r2SCAN+U predicts that a substitutionally disordered alloy of Mg<sub>0.25</sub>Ni<sub>0.75</sub>TiO<sub>3</sub> in R-3, No. 148 has a formation energy from the elements of -2.67 eV per atom.

DFT (r2SCAN) gives the (111) surface of cubic Laves phase LuAl2 in Fd-3m (ending in half a plane of Lu over 3 Al) a work function of 2.83 eV.

DFT (r2SCAN) predicts that the (10-11) surface plane of Al<sub>3</sub>C<sub>5</sub>Hf<sub>3</sub> in P6<sub>3</sub>/mmc, No. 194 (Hf (out of HfAlC) termination above Al (out of AlC), C, Al (out of HfAl<sub>2</sub>), C, C (out of AlC), Al (out of HfAlC), C, Hf, Hf, HfC (out of HfAlC), Al (out of AlC), C, C, HfAl (out of HfAl<sub>2</sub>), C, C (out of AlC) and HfAlC and, on the other side, Al (out of AlC) termination above C, Al (out of HfAl<sub>2</sub>), C (out of AlC), Al (out of HfAlC), C, Hf, HfC (out of HfAlC), Al (out of AlC), C, HfAl (out of HfAl<sub>2</sub>), C, C (out of AlC), AlC (out of HfAlC) and C) has an avg. surface energy γ<sub>s</sub> of 2.60 J/m² and an average isotropic surface stress (positive = tensile) of 2.6 N/m.

DFT (r2SCAN) predicts that a substitutionally disordered alloy of CuSc<sub>0.1</sub>In<sub>0.9</sub>O<sub>2</sub> in R-3m, No. 166 has an average nearest-neighbor distance d(In–O) of 2.18 angstrom and an average nearest-neighbor distance d(Sc–O) of 2.13 angstrom.

DFT (r2SCAN) gives the (10-11) surface of SrMg2N2 in P-3m1 (ending in Mg over N, from the bulk band edges) an electron affinity of 0.54 eV.

r2SCAN+rVV10 with HSE06 band edges gives N on Te's site in BaSc2Te4 in Pnma (site 4c at 0.09 0.25 0.57) an acceptor ionization energy (−/0) of 0.02 eV and a (−/0) charge transition level below the CBM of 1.02 eV.

DFT (r2SCAN) predicts that the (110) surface plane of AlMgNO in Pca2<sub>1</sub>, No. 29 (AlN termination above AlN and, on the other side, MgO termination above AlN) has an avg. surface energy γ<sub>s</sub> of 1.99 J/m², an occupied surface-state level above the bulk VBM of 0.26 eV, an energy of the lowest unoccupied surface state below the CBM of 0.57 eV and an average isotropic surface stress (positive = tensile) of -0.3 N/m.

DFT (r2SCAN) predicts that a self-trapped electron polaron in AgNO<sub>3</sub> in R3c, No. 161 has a polaron binding energy of 0.35 eV, a level depth from the CBM (E<sub>CBM</sub> − E) of 1.66 eV and a lattice deformation energy of 1.31 eV.

r2SCAN+rVV10 gives the (100) surface plane of SbSmTe in P4/nmm, No. 129 (SbSmTe termination above SbSmTe) an E<sub>surf</sub> of 0.97 J/m².

r2SCAN+rVV10 gives a random alloy of Pb0.378Mg0.622Se in Fm-3m a cell volume per atom of 23.8 Å³ per atom.

DFT (r2SCAN) gives the (10-12) surface plane of AgPSr in P6<sub>3</sub>/mmc, No. 194 (AgP termination above 2 Sr, from the bulk band edges) an electron affinity of 2.37 eV.

hybrid DFT (HSE06) gives the Fe<sub>Ga</sub>-As<sub>N</sub> associate in wurtzite GaN in P6<sub>3</sub>mc, No. 186 (remark: shallow levels aren't counted) a most positive stable charge state of 2 e and a lowest charge at which the defect is stable of -1 e.